Simulation summary

PBE0-1/3 gives Ba₃AsPS₈ [P3m1, No. 156] (remark: doubtful: it includes the strain energy of another functional's geometry) an E_mix (ref. Ba₃P₂S₈ and Ba₃As₂S₈, both P-3m1) of 1.963 meV atom⁻¹.